Simulation summary

Task: estimate the RPA+ on HSE06's orbitals result for N migration by the interstitial mechanism in Y3Al5O12 (garnet, charge -1) (remark: this method missed its lab check).
Answer: migration barrier along [1 1 1̄] 0.98 eV

Q: What does RPA+ on HSE06's orbitals give for Pd migration by the interstitial mechanism in ZrO2 (monoclinic, charge +2) (remark: this method missed its lab check)?
A: The E_mig (within the (1 0 0) plane) is 3.69 eV.

Task: estimate the CCSD(T) embedded in RPA+ result for interstitial H (Hᵢ) diffusion in 4H-SiC (+1 charge state) (remark: The region's orbitals weren't clearly set apart from the rest in both structures, so the two regions may not be alike; this method missed its lab check).
Answer: E_mig (within the (0 0 1) plane) 0.60 eV

Task: estimate the r²SCAN result for interstitial Ti (Tiᵢ) diffusion in monoclinic HfO₂ (+4 charge state) (remark: this method missed its lab check).
Answer: migration barrier along [1 0 1] 2.39 eV

Q: What does RPA+ on r2SCAN's orbitals give for interstitial Hf (Hfᵢ) diffusion in zinc-blende BAs (+2 charge state) (remark: r2SCAN's gap at that k-point is only 0.47 eV in one structure, and the RPA is unsure at small gaps; this method missed its lab check)?
A: The activation energy for 3D migration is 2.46 eV.

Q: What does r²SCAN give for vacancy-mediated Zn diffusion on the Al sublattice in corundum Al₂O₃ (-4 charge state) (remark: The guest and the vacancy have formal charges of one sign, so they may repel, and be kept together only by the definition)?
A: The migration barrier along [1 2 1̄] is 2.43 eV, the maximum saddle-point energy of jumps in which the solute moves is 2.02 eV and the upper bound on the 3D migration barrier is 2.51 eV.

Q: What does r2SCAN on a learned potential's paths give for interstitial Ni (Niᵢ) diffusion in Mg₂Ni₃Si Laves phase (path: the easiest)?
A: The E_mig is 0.31 eV.

Q: What does r²SCAN give for interstitial vanadium diffusion in bixbyite Sc₂O₃ (+2 charge state, unpaired electrons: 3)?
A: The migration barrier for 3D diffusion is 2.33 eV.

Task: estimate the HSE06 on a learned potential's paths result for Li diffusion via vacancies in Li₂DyZrF₈ [I4̄] (ion charge: 1, path: the easiest).
Answer: E_mig 0.52 eV

Task: estimate the HSE06 result for vacancy-mediated N diffusion on the O sublattice in zircon-type HfSiO₄ (-1 charge state) (remark: At the highest saddle the closed shell isn't the lowest electronic state).
Answer: migration barrier along [0 1 0] 4.25 eV and maximum saddle-point energy of jumps in which the solute moves 4.20 eV

Q: What does r²SCAN give for Pt migration by the interstitial mechanism in Si2N2O [Cmc21] (orthorhombic, charge 0)?
A: The migration barrier along [0 0 1] is 0.77 eV and the diffusion barrier in the (1 0 0) plane (upper limit) is 3.48 eV.

Task: estimate the HSE06 on a learned potential's paths result for interstitial La (Laᵢ) diffusion in La₃YO₆ [R3̄] (ion charge: 3, path: the easiest).
Answer: E_mig 1.36 eV